Relaxed structures from a DFT study of these cases:
- N on Si's site with added H near the interface of nitrided SiO2 on 4H-SiC(11-20)
- N on Si's site near the interface of nitrided SiO2 on 4H-SiC(11-20)

They can include metastable forms and reference structures, such as a clean host or a free molecule. Learned potentials proposed many of the starting structures, and made any amorphous part.

A periodic cell (C68H4N13O60Si106, net moment 1 μB), relaxed in r2SCAN:
251
Lattice="10.6618 0 0 0 10.0772 0 0.2082 1.0451 27.3764" pbc="T T T"
Si 2.635 0.172 0.605
C 2.723 2.133 0.567
Si 0.947 2.883 0.641
Si 8.016 0.404 0.732
Si 9.949 5.389 0.683
Si 6.197 7.818 0.72
C 6.303 9.691 0.712
Si 6.265 2.856 0.788
Si 4.586 5.288 0.783
Si 0.935 7.844 0.778
N 7.852 2.154 0.915
N 0.874 4.646 0.857
N 6.21 4.608 0.904
N 4.623 7.04 0.914
N 10.008 7.139 0.907
N 1.005 9.607 0.859
C 0.041 2.13 2.139
C 8.933 4.67 2.128
C 3.618 9.661 2.136
Si 0.075 0.241 2.179
Si 5.376 0.265 2.211
Si 3.582 2.746 2.208
Si 8.911 2.78 2.182
C 3.581 4.644 2.225
Si 1.817 5.275 2.209
Si 7.163 5.286 2.205
C 1.873 7.156 2.228
C 7.203 7.174 2.164
Si 3.645 7.755 2.217
Si 8.979 7.801 2.19
C 8.962 9.703 2.164
C 5.347 2.148 2.252
Si 2.719 0.22 3.72
Si 8.069 0.25 3.743
C 2.693 2.119 3.734
Si 0.918 2.754 3.729
Si 9.821 5.285 3.732
Si 6.297 7.8 3.748
C 0.938 9.689 3.75
C 6.286 9.692 3.743
C 8.063 2.153 3.757
Si 6.271 2.769 3.77
C 0.934 4.647 3.754
C 6.284 4.663 3.767
Si 4.493 5.276 3.768
C 4.516 7.177 3.775
C 9.828 7.186 3.76
Si 0.956 7.796 3.764
Si 0.06 0.241 5.293
Si 5.394 0.239 5.288
C 0.05 2.135 5.283
C 5.381 2.135 5.296
Si 3.599 2.752 5.282
Si 8.938 2.763 5.296
C 3.604 4.642 5.297
C 8.939 4.653 5.28
Si 1.826 5.274 5.292
Si 7.163 5.285 5.299
C 1.84 7.172 5.298
C 7.173 7.18 5.298
Si 3.62 7.798 5.3
Si 8.948 7.802 5.299
C 3.614 9.687 5.276
C 8.944 9.69 5.287
C 2.715 2.133 6.827
C 8.048 2.139 6.835
Si 0.939 2.758 6.825
Si 6.27 2.762 6.83
C 0.941 4.646 6.83
C 6.275 4.653 6.835
Si 4.496 5.277 6.832
Si 9.83 5.282 6.824
C 4.502 7.174 6.839
C 9.833 7.176 6.836
Si 0.948 7.798 6.833
Si 6.28 7.8 6.843
C 0.946 9.687 6.838
C 6.277 9.687 6.835
Si 2.722 10.317 6.826
Si 8.056 10.321 6.83
C 5.379 2.133 8.358
C 10.714 2.134 8.366
Si 3.603 2.757 8.371
Si 8.937 2.759 8.374
C 3.606 4.647 8.366
C 8.941 4.648 8.363
Si 1.829 5.278 8.367
Si 7.167 5.284 8.369
C 1.833 7.173 8.366
C 7.173 7.179 8.393
Si 3.611 7.799 8.373
Si 8.947 7.8 8.375
C 3.608 9.688 8.373
C 8.946 9.688 8.369
Si 5.386 10.318 8.373
Si 10.722 10.318 8.384
C 2.709 2.132 9.917
C 8.043 2.137 9.914
Si 0.933 2.753 9.91
Si 6.263 2.767 9.886
C 0.941 4.646 9.904
C 6.274 4.647 9.89
Si 4.501 5.279 9.897
Si 9.826 5.275 9.905
C 4.514 7.175 9.897
C 9.824 7.172 9.918
Si 0.96 7.795 9.912
Si 6.277 7.799 9.941
C 0.946 9.683 9.942
C 6.279 9.69 9.923
Si 2.73 10.313 9.927
Si 8.054 10.32 9.904
C 10.71 2.125 11.448
C 5.366 2.172 11.403
C 8.936 4.636 11.442
C 3.617 4.659 11.432
Si 7.154 5.244 11.435
Si 1.841 5.273 11.434
C 1.89 7.181 11.422
Si 5.409 10.371 11.434
Si 3.588 2.773 11.454
Si 8.93 2.75 11.463
C 7.105 7.155 11.537
Si 3.704 7.797 11.46
Si 8.937 7.795 11.461
C 3.642 9.698 11.477
C 8.909 9.69 11.454
Si 10.708 10.306 11.492
C 6.365 7.354 12.869
N 6.291 10.021 12.918
C 2.674 2.146 13.046
C 8.037 2.148 13.031
Si 0.896 2.72 13.021
Si 6.254 2.752 12.964
C 0.941 4.63 12.984
C 6.266 4.605 12.989
Si 4.509 5.266 12.984
Si 9.85 5.282 12.957
C 4.812 7.154 12.975
C 9.91 7.171 12.968
Si 1.038 7.797 12.975
Si 2.718 10.337 13.018
Si 8.024 10.341 12.988
C 0.954 9.677 13.091
N 7.212 7.083 14.045
N 2.165 7.116 14.164
N 10.571 1.995 14.329
N 5.233 2.178 14.274
N 3.506 4.632 14.313
Si 8.823 7.82 14.346
N 8.945 9.582 14.304
Si 5.392 10.506 14.329
Si 7.214 5.342 14.416
Si 1.909 5.405 14.4
Si 3.767 7.812 14.419
C 3.735 9.678 14.437
Si 8.993 2.77 14.531
Si 3.649 2.886 14.474
C 8.988 4.663 14.529
Si 10.561 10.315 14.554
H 3.268 9.988 15.383
O 6.393 10.089 15.515
O 0.883 5.305 15.695
O 9.421 7.115 15.713
H 8.403 2.274 15.794
O 6.462 4.952 15.792
Si 9.92 5.542 15.888
O 4.279 7.32 15.877
O 3.136 2.53 15.996
O 0.39 9.867 16.071
O 4.162 4.689 17.126
Si 6.427 10.026 17.106
Si 5.748 5.056 17.219
Si 3.34 3.328 17.411
O 9.525 5.081 17.39
Si 4.681 7.605 17.411
O 5.175 9.134 17.593
O 7.804 9.36 17.563
O 6.417 1.432 17.696
Si 0.527 9.968 17.701
O 5.865 6.564 17.781
O 0.399 1.445 18.095
O 1.904 3.587 18.078
O 6.421 3.997 18.228
O 1.961 9.439 18.238
O 3.442 7.351 18.416
O 4.229 2.5 18.494
O 10.092 9.141 18.577
Si 5.841 2.559 18.675
Si 0.937 2.663 18.994
Si 9.863 5.026 18.967
Si 8.533 9.28 18.997
O 0.431 6.037 19.298
Si 2.754 8.509 19.308
O 10.304 3.534 19.407
O 7.883 8.02 19.77
O 8.614 5.491 19.899
O 8.273 10.582 19.935
O 3.953 9.305 20.042
O 6.317 2.311 20.182
O 1.789 2.16 20.269
O 1.795 7.901 20.465
Si 0.66 6.789 20.719
Si 8.431 6.869 20.754
Si 7.21 1.201 20.948
O 9.901 7.411 21.207
O 6.145 10.15 21.447
Si 4.56 9.779 21.458
Si 2.342 1.833 21.738
O 3.737 1.039 21.811
O 1.033 5.719 21.884
O 7.468 6.638 22.024
O 8.051 1.969 22.106
O 1.174 0.969 22.47
O 4.304 8.594 22.529
O 2.648 3.162 22.62
O 9.689 4.115 22.637
O 7.008 4.229 22.926
Si 8.328 3.281 23.026
Si 0.184 5.162 23.152
Si 6.844 5.806 23.282
O 5.306 6.315 23.544
Si 4.939 7.891 23.835
O 10.177 6.37 23.965
O 6.392 8.54 24.06
Si 1.02 10.847 24.068
Si 2.317 3.396 24.188
O 1.212 4.556 24.233
O 10.131 10.723 24.436
O 1.907 9.593 24.528
O 8.582 2.79 24.558
O 7.691 5.99 24.662
O 1.642 2.067 24.815
O 7.557 10.529 25.021
O 3.602 3.746 25.089
Si 9.099 6.664 25.112
O 4.005 8.226 25.129
O 8.886 8.264 25.051
Si 8.892 1.34 25.193
Si 7.43 8.939 25.203
Si 2.85 9.175 25.772
Si 4.043 3.995 26.621
O 9.54 6.129 26.577
O 6.907 8.402 26.63
O 3.393 10.493 26.619
O 9.168 1.327 26.78
O 5.596 3.476 26.835
H 0.412 3.618 26.783
O 4.112 5.623 26.849
O 1.889 8.371 26.8
H 5.969 11.084 27.2

A periodic cell (C68H4N13O60Si106, net moment 1 μB), relaxed in r2SCAN:
251
Lattice="10.6618 0 0 0 10.0772 0 0.2082 1.0451 27.3764" pbc="T T T"
Si 2.639 0.17 0.605
C 2.728 2.131 0.568
Si 0.953 2.881 0.641
Si 8.021 0.402 0.731
Si 9.955 5.386 0.687
Si 6.203 7.815 0.721
C 6.308 9.688 0.708
Si 6.271 2.853 0.789
Si 4.591 5.286 0.785
Si 0.939 7.841 0.777
N 7.856 2.152 0.915
N 0.88 4.643 0.859
N 6.215 4.606 0.906
N 4.628 7.038 0.916
N 10.013 7.136 0.906
N 1.009 9.605 0.857
C 0.045 2.127 2.138
C 8.937 4.668 2.129
C 3.623 9.658 2.135
Si 0.079 0.238 2.177
Si 5.38 0.262 2.207
Si 3.586 2.744 2.209
Si 8.915 2.777 2.181
C 3.586 4.641 2.227
Si 1.822 5.272 2.21
Si 7.167 5.284 2.207
C 1.878 7.153 2.227
C 7.208 7.171 2.166
Si 3.649 7.752 2.218
Si 8.983 7.799 2.189
C 8.966 9.7 2.162
C 5.351 2.146 2.252
Si 2.723 0.217 3.719
Si 8.073 0.248 3.74
C 2.697 2.117 3.734
Si 0.922 2.751 3.728
Si 9.823 5.283 3.733
Si 6.301 7.798 3.749
C 0.942 9.686 3.747
C 6.29 9.69 3.737
C 8.067 2.151 3.756
Si 6.274 2.767 3.771
C 0.937 4.644 3.755
C 6.287 4.661 3.769
Si 4.497 5.273 3.771
C 4.519 7.174 3.779
C 9.832 7.184 3.758
Si 0.96 7.793 3.762
Si 0.064 0.239 5.289
Si 5.398 0.238 5.281
C 0.053 2.133 5.281
C 5.385 2.134 5.298
Si 3.603 2.749 5.284
Si 8.941 2.761 5.295
C 3.605 4.639 5.299
C 8.94 4.651 5.28
Si 1.827 5.272 5.293
Si 7.165 5.283 5.302
C 1.843 7.169 5.297
C 7.176 7.178 5.299
Si 3.623 7.795 5.305
Si 8.951 7.8 5.295
C 3.618 9.684 5.273
C 8.949 9.689 5.283
C 2.719 2.13 6.829
C 8.05 2.138 6.833
Si 0.943 2.755 6.823
Si 6.273 2.762 6.833
C 0.941 4.644 6.83
C 6.275 4.651 6.84
Si 4.496 5.273 6.837
Si 9.829 5.28 6.823
C 4.505 7.17 6.848
C 9.834 7.175 6.831
Si 0.952 7.795 6.831
Si 6.281 7.798 6.843
C 0.952 9.684 6.832
C 6.282 9.687 6.822
Si 2.727 10.313 6.823
Si 8.059 10.32 6.823
C 5.385 2.141 8.367
C 10.716 2.131 8.363
Si 3.606 2.753 8.375
Si 8.939 2.76 8.371
C 3.603 4.643 8.37
C 8.935 4.647 8.362
Si 1.826 5.275 8.367
Si 7.162 5.281 8.378
C 1.84 7.171 8.364
C 7.167 7.174 8.396
Si 3.617 7.794 8.386
Si 8.944 7.8 8.366
C 3.619 9.682 8.367
C 8.95 9.688 8.36
Si 0.066 10.316 8.376
Si 5.393 10.322 8.356
C 2.716 2.117 9.922
C 8.047 2.141 9.911
Si 0.935 2.75 9.907
Si 6.271 2.76 9.908
C 0.928 4.638 9.898
C 6.272 4.663 9.92
Si 4.493 5.272 9.905
Si 9.814 5.278 9.902
C 4.508 7.167 9.939
C 9.835 7.172 9.888
Si 0.948 7.793 9.896
Si 6.28 7.816 9.941
C 0.96 9.682 9.925
C 6.289 9.691 9.875
Si 2.739 10.295 9.919
Si 8.069 10.325 9.898
C 5.392 2.112 11.438
C 10.704 2.14 11.444
C 3.6 4.634 11.426
C 8.901 4.664 11.448
Si 1.815 5.26 11.428
C 1.825 7.167 11.415
Si 8.986 7.827 11.427
C 8.973 9.711 11.427
Si 5.43 10.26 11.428
Si 3.596 2.74 11.463
Si 8.915 2.764 11.462
Si 7.123 5.331 11.473
C 7.163 7.276 11.54
Si 3.605 7.749 11.474
C 3.631 9.649 11.473
Si 10.738 10.321 11.474
C 9.895 7.19 12.95
C 6.828 7.98 12.871
C 6.4 9.512 12.914
C 2.666 2.124 13.044
C 8.012 2.141 13.034
Si 0.889 2.727 13.013
Si 6.241 2.77 12.986
C 0.915 4.625 12.976
C 6.205 4.691 13.013
Si 4.414 5.295 12.981
Si 9.832 5.303 12.953
N 4.278 7.044 12.97
Si 0.989 7.792 12.984
Si 2.723 10.315 13.007
Si 8.106 10.306 12.991
C 0.963 9.686 13.082
N 7.302 7.277 14.079
N 5.234 2.063 14.236
N 10.566 2.038 14.33
N 3.467 4.603 14.311
N 1.954 7.105 14.289
N 9.039 9.623 14.341
Si 5.401 10.34 14.326
Si 1.842 5.36 14.425
Si 7.185 5.495 14.386
Si 3.571 7.746 14.417
Si 8.934 7.875 14.396
C 3.692 9.604 14.438
Si 3.653 2.835 14.467
Si 8.97 2.802 14.529
C 8.942 4.718 14.518
Si 10.617 10.362 14.568
H 3.219 9.928 15.376
O 6.399 10.078 15.555
O 0.85 5.155 15.727
O 9.55 7.138 15.735
H 8.394 2.314 15.802
O 6.458 5.115 15.779
O 4.245 7.246 15.809
Si 9.912 5.53 15.9
O 3.163 2.491 16.001
O 0.463 9.921 16.083
O 4.154 4.673 17.089
Si 6.371 9.993 17.138
Si 5.728 5.081 17.201
Si 3.336 3.316 17.405
O 9.474 5.094 17.398
Si 4.593 7.584 17.357
O 5.073 9.117 17.53
O 7.727 9.3 17.61
O 6.375 1.389 17.749
Si 0.52 10.004 17.718
O 5.774 6.573 17.814
O 0.342 1.475 18.114
O 1.896 3.579 18.062
O 6.427 3.987 18.156
O 3.321 7.356 18.326
O 1.944 9.516 18.312
O 4.223 2.53 18.521
O 10.064 9.155 18.546
Si 5.838 2.573 18.677
Si 0.916 2.687 18.996
Si 9.835 5.05 18.971
Si 8.516 9.287 19.011
O 0.405 6.065 19.289
Si 2.737 8.504 19.303
O 10.294 3.568 19.417
O 7.887 8.046 19.829
O 8.595 5.511 19.915
O 8.274 10.611 19.924
O 3.999 9.211 20.025
O 6.338 2.364 20.184
O 1.765 2.187 20.272
O 1.796 7.894 20.474
Si 0.657 6.787 20.722
Si 8.433 6.88 20.789
Si 7.21 1.225 20.938
O 9.908 7.41 21.236
Si 4.569 9.755 21.432
O 6.143 10.168 21.418
O 3.717 1.007 21.734
Si 2.337 1.826 21.724
O 1.032 5.699 21.871
O 8.048 1.967 22.113
O 7.474 6.639 22.057
O 1.176 0.966 22.468
O 4.32 8.598 22.535
O 2.682 3.134 22.622
O 9.688 4.106 22.636
O 7.007 4.224 22.942
Si 8.328 3.277 23.034
Si 0.188 5.148 23.146
Si 6.844 5.799 23.305
O 5.307 6.312 23.561
Si 4.949 7.892 23.841
O 10.184 6.352 23.969
O 6.403 8.535 24.063
Si 1.027 10.842 24.066
Si 2.333 3.382 24.183
O 1.227 4.541 24.215
O 10.139 10.718 24.438
O 1.915 9.587 24.524
O 8.588 2.785 24.564
O 7.694 5.979 24.682
O 1.652 2.059 24.815
O 8.897 8.254 25.05
O 7.569 10.521 25.026
O 3.611 3.741 25.09
Si 9.108 6.653 25.116
O 4.014 8.228 25.134
Si 8.902 1.335 25.197
Si 7.443 8.931 25.206
Si 2.855 9.175 25.772
Si 4.049 3.992 26.622
O 9.55 6.121 26.581
O 6.919 8.395 26.633
O 3.398 10.493 26.617
O 9.179 1.324 26.784
O 5.601 3.474 26.836
H 0.418 3.617 26.782
O 1.894 8.369 26.799
O 4.117 5.62 26.85
H 5.976 11.079 27.194

A periodic cell (C68H4N13O60Si106, charge -1), relaxed in r2SCAN:
251
Lattice="10.6618 0 0 0 10.0772 0 0.2082 1.0451 27.3764" pbc="T T T"
Si 2.636 0.17 0.6
C 2.723 2.132 0.561
Si 0.947 2.882 0.638
Si 8.016 0.403 0.729
Si 9.949 5.388 0.683
Si 6.198 7.818 0.716
C 6.303 9.692 0.703
Si 6.267 2.856 0.786
N 0.875 4.646 0.85
Si 4.588 5.289 0.781
Si 0.936 7.842 0.772
N 1.005 9.606 0.847
N 7.853 2.154 0.907
N 6.212 4.609 0.897
N 4.623 7.041 0.905
N 10.009 7.138 0.896
C 0.04 2.129 2.131
C 8.933 4.67 2.123
C 3.618 9.661 2.127
Si 0.075 0.24 2.172
Si 5.376 0.265 2.204
C 5.347 2.149 2.245
Si 3.582 2.747 2.206
Si 8.91 2.779 2.179
C 3.582 4.644 2.219
Si 1.818 5.274 2.206
Si 7.164 5.287 2.203
C 1.874 7.155 2.219
C 7.205 7.174 2.154
Si 3.646 7.755 2.212
Si 8.98 7.801 2.184
C 8.962 9.703 2.155
Si 2.718 0.221 3.714
Si 8.068 0.25 3.739
C 2.692 2.12 3.725
C 8.063 2.153 3.749
Si 0.917 2.754 3.726
C 0.934 4.647 3.746
Si 9.821 5.285 3.731
C 9.829 7.186 3.749
Si 6.299 7.801 3.744
C 0.937 9.689 3.738
C 6.285 9.694 3.729
Si 6.27 2.77 3.768
C 6.285 4.664 3.76
Si 4.494 5.277 3.766
C 4.517 7.178 3.766
Si 0.957 7.795 3.758
Si 0.058 0.241 5.286
Si 5.393 0.241 5.279
C 0.048 2.135 5.273
C 5.38 2.138 5.288
Si 3.598 2.754 5.279
Si 8.936 2.764 5.294
C 3.604 4.644 5.288
C 8.938 4.653 5.273
Si 1.826 5.276 5.289
Si 7.164 5.288 5.299
C 1.841 7.173 5.286
C 7.174 7.182 5.284
Si 3.621 7.799 5.296
Si 8.948 7.801 5.294
C 3.612 9.688 5.262
C 8.943 9.691 5.277
C 2.713 2.134 6.816
C 8.045 2.139 6.826
Si 0.937 2.759 6.821
Si 6.269 2.767 6.831
C 0.941 4.647 6.821
C 6.277 4.656 6.83
Si 4.5 5.281 6.829
Si 9.828 5.283 6.825
C 4.508 7.177 6.825
C 9.833 7.176 6.823
Si 0.949 7.797 6.827
Si 6.286 7.801 6.847
C 0.944 9.687 6.824
C 6.273 9.69 6.812
Si 2.72 10.317 6.817
Si 8.05 10.32 6.824
C 1.854 7.174 8.346
C 5.378 2.136 8.354
C 10.707 2.135 8.353
Si 3.602 2.763 8.363
Si 8.931 2.761 8.373
C 3.611 4.647 8.354
C 8.937 4.649 8.358
Si 1.835 5.278 8.361
Si 7.164 5.31 8.375
C 7.149 7.198 8.39
Si 3.63 7.797 8.368
Si 8.93 7.792 8.37
C 3.605 9.692 8.359
C 8.937 9.685 8.355
Si 5.39 10.313 8.356
Si 10.706 10.317 8.369
C 8.039 2.127 9.907
C 2.702 2.155 9.903
Si 0.922 2.754 9.905
Si 6.264 2.772 9.892
C 0.946 4.641 9.892
C 6.281 4.658 9.899
Si 4.505 5.283 9.892
Si 9.833 5.268 9.903
C 4.514 7.163 9.903
C 9.866 7.162 9.873
Si 0.963 7.796 9.881
C 0.925 9.686 9.91
C 6.279 9.694 9.887
Si 2.692 10.339 9.897
Si 8.043 10.309 9.899
Si 6.268 7.815 10.067
N 7.374 7.023 11.216
C 10.693 2.107 11.439
C 5.366 2.172 11.411
C 8.944 4.608 11.448
C 3.635 4.69 11.431
Si 1.845 5.283 11.422
Si 7.198 5.289 11.428
C 1.859 7.189 11.399
Si 8.974 7.736 11.419
Si 3.647 7.849 11.407
C 8.896 9.631 11.436
C 3.563 9.742 11.425
Si 5.358 10.347 11.376
Si 8.908 2.715 11.472
Si 3.589 2.792 11.453
Si 10.689 10.282 11.479
C 5.616 8.271 12.447
C 9.886 7.144 12.944
C 6.134 9.608 12.934
C 7.981 2.061 13.037
C 2.664 2.165 13.032
Si 0.884 2.717 13.01
Si 6.249 2.794 12.968
C 0.953 4.622 12.962
C 6.307 4.704 12.997
Si 9.854 5.261 12.969
Si 4.556 5.372 12.959
C 4.63 7.348 13.027
Si 0.993 7.778 12.957
Si 7.997 10.189 13.012
Si 2.683 10.355 12.999
C 0.937 9.665 13.07
N 5.221 2.152 14.238
N 2.063 7.104 14.196
N 10.569 1.974 14.309
N 3.556 4.682 14.271
N 8.987 9.539 14.34
Si 3.664 2.919 14.438
Si 1.927 5.375 14.382
Si 5.307 10.463 14.39
Si 8.986 2.732 14.533
C 9.039 4.617 14.549
Si 7.282 5.426 14.502
N 7.4 7.075 14.508
Si 8.909 7.744 14.479
Si 3.606 7.863 14.523
C 3.608 9.723 14.508
Si 10.562 10.3 14.544
H 3.069 10.091 15.389
O 6.33 10.151 15.589
O 1.003 5.101 15.714
O 9.863 7.101 15.711
H 8.418 2.223 15.802
O 6.461 4.766 15.773
Si 10.057 5.479 15.886
O 3.143 2.577 15.964
O 4.123 7.357 15.973
O 0.428 9.888 16.071
O 4.174 4.698 17.144
Si 5.777 5.013 17.187
Si 6.44 10.01 17.159
Si 3.351 3.337 17.394
O 9.608 5.037 17.392
Si 4.702 7.577 17.455
O 7.84 9.351 17.563
O 5.911 6.536 17.705
O 5.216 9.095 17.673
Si 0.559 9.937 17.694
O 6.462 1.395 17.804
O 0.463 1.408 18.134
O 1.927 3.578 18.094
O 1.983 9.353 18.214
O 6.415 3.993 18.27
O 4.237 2.479 18.464
O 3.541 7.313 18.557
O 10.119 9.137 18.596
Si 5.841 2.554 18.706
Si 0.982 2.643 19.011
Si 9.915 5 18.968
Si 8.557 9.276 18.998
O 0.476 6.017 19.323
Si 2.776 8.496 19.34
O 10.351 3.512 19.443
O 7.91 8.01 19.773
O 8.655 5.474 19.888
O 8.277 10.572 19.95
O 3.911 9.387 20.073
O 6.294 2.315 20.23
O 1.853 2.147 20.282
O 1.808 7.904 20.504
Si 0.685 6.778 20.737
Si 8.455 6.848 20.741
Si 7.212 1.197 20.954
O 9.918 7.388 21.22
Si 4.564 9.796 21.484
O 6.154 10.141 21.465
Si 2.367 1.837 21.762
O 3.767 1.055 21.907
O 1.059 5.714 21.912
O 7.482 6.615 22.008
O 8.066 1.961 22.111
O 1.184 0.976 22.476
O 4.31 8.579 22.523
O 2.639 3.18 22.633
O 9.694 4.119 22.644
O 7.013 4.217 22.93
Si 8.337 3.275 23.026
Si 0.191 5.16 23.165
Si 6.854 5.798 23.271
O 5.317 6.308 23.537
Si 4.946 7.882 23.829
O 10.187 6.374 23.971
O 6.397 8.534 24.053
Si 1.028 10.843 24.07
Si 2.314 3.396 24.202
O 1.2 4.547 24.261
O 10.139 10.718 24.437
O 1.914 9.586 24.523
O 8.592 2.788 24.559
O 7.698 5.989 24.653
O 1.651 2.059 24.825
O 8.888 8.264 25.049
O 7.562 10.527 25.01
O 3.605 3.748 25.09
Si 9.102 6.664 25.112
O 4.011 8.22 25.123
Si 8.898 1.336 25.191
Si 7.432 8.938 25.198
Si 2.857 9.17 25.769
Si 4.045 3.995 26.623
O 9.537 6.126 26.576
O 6.905 8.404 26.622
O 3.398 10.49 26.612
O 9.169 1.321 26.777
O 5.598 3.477 26.83
H 0.414 3.617 26.779
O 4.115 5.624 26.844
O 1.892 8.367 26.793
H 5.97 11.083 27.189
